Task: estimate the RPBE//rev-vdW-DF2 result for AlHCl2(ads) → AlCl2(ads) + H(ads) on the Co(0001) surface (remark: this method puts whole depositions too far uphill; a bond is so stretched that an adsorbate may be little more than its pieces).
Answer: reaction energy (each species adsorbed separately) -0.91 eV

Task: estimate the HSE06 on r2SCAN+rVV10 geometries result for polar orthorhombic (Pca21) ZrO2 with Sc on 12.5% of the cation sites and compensating vacancies on 3.12% of the O sites ((001) film, ε_xx = ε_yy = 0%, single SQS cell (Zr28Sc4O62)) (remark: not checked against measurements).
Answer: theoretical band gap (counting any defect levels) 5.18 eV

Q: What does ωB97X-D3(BJ) give for ReF6 + HI → ReF5I + HF (gas-phase protonolysis)?
A: The activation entropy at 298 K and 1 bar (from separated reactants, doublet path) is -141.6 J/(mol K) and the zero-point contribution to the activation enthalpy (from separated reactants, doublet path) is 4.1 kJ/mol.

Q: What does rev-vdW-DF2//r2SCAN+rVV10 give for Ti(OiPr)4 adsorbed on bare rutile TiO2(110) (molecular adsorbate, areal density 0.65 nm⁻²) (remark: not checked against measurements; depends on the slab's thickness; at best metastable, as a reacted form is lower in r2SCAN+rVV10)?
A: The adsorption energy (negative if bound) is -2.17 eV.

Q: What does PBEsol on HSE06 geometries give for an interstitial platinum atom (Pt_i) in sapphire (Al2O3) (charge -1, spin 1/2, about C1 symmetry, nucleus: Pt with 3 O at 2.15 to 2.24 Å and 4 Al at 2.29 to 2.31 Å, part of the defect and with the most spin) (remark: this charge is never the stable one)?
A: The net spin on the atom (in its Voronoi cell) is 0.221 electrons.

Task: estimate the r2SCAN on r2SCAN+rVV10 geometries result for a Zr atom (bonded to 4 Cl, and to 2 F of the surface) of intact adsorbed ZrCl4 on (2×1)-reconstructed Si(100) surface with each dimer atom capped by one F (adsorbed at an areal density of 0.85/nm²) (remark: at best metastable, as a reacted form is lower; less sure, as electrons probably drifted into a level that the hole pulls down).
Answer: Bader charge of Zr (with the core hole, counting its charge) 2.28 e and adsorbate's gain of Bader electrons with the core hole (which overstates the charge transfer) 0.19

Q: What does binary-encounter-Bethe (BEB) theory on G0W0 levels//ωB97X-D3(BJ) give for gaseous Zn(OH)(dmap) (name: (1-dimethylamino-2-propoxo)(hydroxo)zinc) (remark: this method missed its lab check)?
A: The peak total electron-impact ionization cross section is 22.4 Å².

Q: What does r2SCAN with HSE06 band edges give for an interstitial gold atom (Au_i) in AlAs8Ga7 (F-43m) (chemically ordered alloy) (remark: a lower state may be missing)?
A: The highest stable charge is 1 e and the lowest stable charge is -1 e.

Q: What does r2SCAN+rVV10 give for the etch step (*Ge)Ge(OH)3 + H2O(g) + NH3(g) → *GeH + Ge(OH)4(g) + NH3(g) (H2O breaking the last Ge-Ge back bond, with NH3 as the proton's relay; once the site has reacted with 2 H2O) on Ge(110), with one H on each top Ge atom (1.36 nm² cell) (remark: this method missed its lab check on barriers)?
A: The activation barrier (from the adsorbed state) is 0.82 eV, the transition-state energy (relative to the separated reactants) is -0.20 eV and the overall barrier (largest rise from any state to a later one, desorption included) is 0.82 eV.

Task: estimate the HSE06 on r2SCAN+rVV10 geometries result for a parallel bilayer of GaSe-type InTe in AbbA BccB stacking (sites lettered from the bottom, anions in capitals) (remark: not checked against measurements).
Answer: valence band maximum relative to the vacuum above (at 0.12 of the way from Γ to K) -5.501 eV, share of the valence band maximum on layer 1 from the bottom 49 %, share of the valence band maximum on layer 2 from the bottom 51 %, conduction band minimum relative to the vacuum above (at Γ) -3.768 eV, share of the conduction band minimum on layer 1 from the bottom 50 % and share of the conduction band minimum on layer 2 from the bottom 50 %

Task: estimate the rev-vdW-DF2 result for C2H5 adsorbed on Mo(110) with a precoverage of 3.6 PF3 nm⁻² (surface cell area 1.12 nm²) (remark: this method missed its lab check on clean surfaces).
Answer: formation energy (against CH4(g) and H2(g)) 0.20 eV and change in adsorption energy from the clean surface (positive if weaker) -0.20 eV

Q: What does harmonic transition-state theory on r2SCAN+rVV10//rev-vdW-DF2 give for BH2N(C(CH3)(NCH(CH3)2))(CH(CH3)2)* → iPr-amd* + BH2* on Cu(111) (iPr-amd: N,N'-diisopropylacetamidinate) (remark: the same calculation in rev-vdW-DF2 missed its lab check on barriers; a lower, chelated state may have been missed)?
A: The log10 of the forward rate constant in s⁻¹ (200 °C) is 1.6, the log10 of the forward rate constant in s⁻¹ (300 °C) is 3.6 and the log10 of the forward rate constant in s⁻¹ (400 °C) is 5.1.

Task: estimate the PBE0-D3(BJ)/SMD//B3LYP-D4 result for the breaking of the Si-N bond by H2PO4⁻(aq) in SiN_x modeled as the cluster Si(NHSiH3)(NH2)2-NH2 (1 M etchant, 3 more waters treated explicitly, associative channel) (remark: this method missed its lab check; the change with temperature is unreliable; ωB97M-V's Si-N barriers are far below those from measured etch rates).
Answer: log10 of the Eyring rate per bond in s⁻¹ (80 °C, 1 mol/L of etchant) 7.5 and log10 of the Eyring rate per bond in s⁻¹ (160 °C, 1 mol/L of etchant) 6.6

Task: estimate the r2SCAN+rVV10 result for zinc-blende-type Zn0.67Mg0.33O alloyed with Si, with cation-site fractions of 2.08% Si and 2.08% compensating vacancies (unstressed, disorder represented by a single Zn30Mg16SiO48 quasirandom cell).
Answer: effective coordination number of Zn 3.9, mean bond length of Zn 1.967 Å, effective coordination number of Mg 4.0, mean bond length of Mg 1.956 Å, effective coordination number of Si 4.0 and mean bond length of Si 1.652 Å

Task: estimate the HSE06 hybrid DFT result for a Si vacancy near the SiO2/4H-SiC(11-20) interface (0.7 Å into 4H-SiC from interface 1, site bonded to 3 C + 1 O) (remark: one site in one model; shallow levels aren't counted; the defect moves or rebonds away from this site; includes a wider rearrangement of the stack; its rebonding leaves an atom further out short of a bond).
Answer: stable charge with the Fermi level at the VBM of 4H-SiC 2 e and stable charge with the Fermi level at the CBM of 4H-SiC -1 e

Task: estimate the r2SCAN meta-GGA result for BeO (P63mc) (wurtzite structure, in tension along [0001], other stresses relaxed) (remark: this method missed its lab check).
Answer: ideal tensile strength (first peak of the true stress) 31.2 GPa and ratio of the ideal strength to the Young's modulus 0.067

Task: estimate the PBEsol on HSE06 geometries result for Si on Ga's site next to a vacancy of Ga in zinc-blende GaP (F-43m) (charge +1, spin 3/2, about Cs symmetry) (remark: the ground state is unsure; not a gapped ground state in this method).
Answer: net spin on all the Ga atoms 0.33 electrons, net spin on all the P atoms 2.66 electrons and net spin on all the Si atoms 0.02 electrons

Q: What does DFT-LDA give for TiO2 (α-PbO2 prototype, 16 f.u.) with 2 Ga-for-Ti and 1 W-for-Ti substitutions (most stable configuration found, fully relaxed cell) (remark: the same calculation in r2SCAN+rVV10 missed its lab check; these methods wrongly put other TiO2 phases below rutile; the α-PbO2-type cell's phonons weren't tested)?
A: The energy relative to the rutile phase is -17.9 meV per formula unit.

Q: What does r2SCAN+rVV10 give for a surface Ni atom (bonded to 4 Si, and to Cl and W of the adsorbate; 0.3 Å above the adsorbate-free surface's top heavy atom) beside reacted WCl5 (split into Cl4W (on Ni and Si) and Cl (on Si)) on pristine NiSi(010) in the Pnma setting with b as the smallest lattice parameter (adsorbed at an areal density of 0.89/nm²) (remark: the thin slab distorts; the surface is metastable, as it has a lower form; other products may be lower)?
A: The shortest bond length Ni-Si is 2.24 Å, the longest bond length Ni-Si is 2.38 Å, the bond length Ni-Cl (to the adsorbate) is 2.29 Å and the bond length Ni-W (to the adsorbate) is 2.83 Å.

Task: estimate the DD-PBE0 on r2SCAN geometries result for an extra Rh atom in amorphous ZrO2 (charge +3, Fermi level at mid-gap, mean over cells' lowest sites) (remark: not checked against measurements; a learned potential made the glass).
Answer: solution energy (against a free Rh atom) -3.50 eV

Task: estimate the ωB97M-V/SMD//B3LYP-D4 with no outer waters result for [TeO(H2PO4)2(OH)3]⁻(aq) (octahedral, singlet, ligand bound by 2 phosphoryl O, protonated at phosphoryl O ×4; ligand, in any protonation state: phosphate).
Answer: HOMO energy -10.885 eV, LUMO energy (may be a diffuse state) -0.703 eV, continuum solvation energy -294.9 kJ/mol and dipole moment (about the center of mass) 15.25 D

Q: What does LAK ΔSCF on r2SCAN geometries give for a Zn atom (neighbours O at 1.93, 1.94 and 2.05 Å; H at 1.86 Å; nearest metal Zn at 2.91 Å; 1.86 Å from the defect) at an O vacancy holding one H (charge +1; as H on metal; the missing O was bonded to 2 In and 2 Zn; nearest metals In at 1.9 Å, Zn at 2.0 Å, Zn at 2.2 Å, In at 3.0 Å and Ga at 3.0 Å) in amorphous 1:1:4 indium-gallium-zinc oxide (remark: not checked against measurements; a learned potential made the glass; without the cell's charged background, about 0.2 eV higher per unit of positive charge)?
A: The core-level Zn 2p binding-energy shift (relative to its element's mean in the defect-free film) is 0.80 eV.

Task: estimate the PBEsol on r2SCAN+rVV10 geometries result for a free-standing (001) slab of antipolar orthorhombic (Pbca) Hf0.5Zr0.5O2 with 6 cation layers (indexed on a 10.0 × 5.2 × 5.1 Å cell, Hf and Zr in alternate planes, bare, doped with 1 Ti for Hf per 53 Å² cell, dopants in the middle layers) (remark: not checked against measurements).
Answer: solution energy (taking up rutile TiO2 and giving off monoclinic HfO2) 0.418 eV per Ti and magnitude of the change on doping in the vacuum-level step 0.02 eV

Q: What does HSE06 ΔSCF on r2SCAN+rVV10 geometries give for a surface O atom (bonded to W of the adsorbate; accepting an H bond from O; 1.2 Å below the adsorbate-free surface's top heavy atom) beside the adsorbed product of the step O-H* + O-W(NtBu)2(NMe2)* → (O)2W(NtBu)2* + HNMe2 (earlier: W(NtBu)2(NMe2)2 binds at O-H and loses NMe2 as HNMe2) on am-InGaZnO4 with a surface OH concentration of 6.9 per nm² (adsorbed at an areal density of 0.86/nm²) (remark: its lab check passed, but had no case like this; one small patch, and a learned potential made the glass; the surface is metastable, as it has a lower form; the product may have lower forms)?
A: The core-level O 1s binding energy (from the vacuum level of the adsorbate-free surface, calibrated to one measured line) is 534.76 eV and the core-level O 1s binding-energy shift (relative to the substrate's own line) is 0.23 eV.

Task: estimate the HSE06 on r2SCAN geometries result for an O atom (bonded to 2 Ga and 1 Zn at 1.84 to 1.99 Å) in amorphous 1:3:6 indium-gallium-zinc oxide (defect-free, melt-quenched sample 8) (remark: such values missed their lab check; a learned potential made the glass).
Answer: quadrupole coupling C_Q of ¹⁷O 5.48 MHz

Q: What does rev-vdW-DF2 with HSE06 band edges give for a substitutional sodium impurity at the indium site (Na_In) in AlInP2 (P-4m2) (Δμ_i = 0 for all elements, relative to the elemental phases) (remark: not checked against measurements)?
A: The formation energy with Fermi level in mid gap is 1.58 eV and the most stable charge with Fermi level in mid gap is -2 e.

Task: estimate the r2SCAN+rVV10 result for a bilayer of MoSSe (S-Mo-Se from the bottom) on MoSSe (Se-Mo-S from the bottom) in AbA BcB stacking (under a vertical pressure of 4 GPa, sites lettered from the bottom, anions in capitals) (remark: not checked against measurements).
Answer: electron transfer from the lower layer to the upper 4.41 ×10¹² cm⁻²

Task: estimate the rev-vdW-DF2 result for Al(C2H5)3Cl adsorbed on Al-terminated Ni2Al3(10-11).
Answer: net Bader charge on the adsorbate -0.93 e, work function change on adsorption (one adsorbate per 1.21 nm²) -0.22 eV and highest harmonic wavenumber of the adsorbate 2984 cm-1

Q: What does r2SCAN+rVV10 give for the band of the O-H stretch of hydrogen-bonded OH bonded to Hf and Si (the higher in wavenumber of 2 such; one mode per cell) at the reacting site after the step O-H* + HfCl4 → O-HfCl3* + HCl on α-quartz SiO2(10-10) with 7.6 vicinal silanols per nm² (cell area 1.3 nm²) (remark: the product may have lower forms)?
A: The mean length of the stretching bonds is 0.972 Å, the Cartesian force constant between the bond's two atoms (along the bond) is 44.0 eV/Å² and the hydrogen-bond length from H to Cl is 2.25 Å.

Q: What does r2SCAN ΔSCF give for an O atom (of a hydroxyl; neighbours Zn at 1.99 Å (which has 4 O), Zn at 2.00 Å (5 O), Zn at 2.07 Å (5 O); H at 1.008 Å; 1.01 Å from the defect) at interstitial H (charge +1; as a hydroxyl; nearest metals Zn at 2.4 Å, Zn at 2.5 Å, Zn at 2.5 Å, Zn at 2.6 Å and Zn at 2.8 Å) in amorphous Ga-Zn oxide (Ga:Zn = 1:5) (remark: a learned potential made the glass; includes a lasting rearrangement of the glass; without the cell's charged background, about 0.2 eV higher per unit of positive charge)?
A: The core-level O 1s binding-energy shift (relative to its element's mean in the defect-free film) is 0.54 eV.

Task: estimate the HSE06 ΔSCF result for a Si atom (bonded to 3 O at 1.63 to 1.65 Å and 1 Si at 2.52 Å; 1.3 Å from the defect's centre; 4.7 Å into the amorphous SiO2 from the interface) at an O vacancy (charge 0; 5.6 Å into the amorphous SiO2 from the interface) in a stack of SiO2 on strained Si0.75Ge0.25(001) lattice-matched in plane to Si (remark: atoms' shifts narrowly missed their lab check; one small model of the interface; the alloy is an ordered stand-in; the frozen core made Si's shifts 12% too large in test molecules; includes this model's interface dipole).
Answer: core-level Si 2p binding-energy shift (relative to the mean line inside the Si0.75Ge0.25 without the defect) 3.57 eV

Task: estimate the r2SCAN+rVV10 result for an adsorbed Rh monomer on clean HfO2(-111) (monoclinic phase) (remark: this method missed its lab check on metal adatoms; one such structure, met by chance).
Answer: adsorption energy from the free atom, once it has entered or rearranged the surface -2.942 eV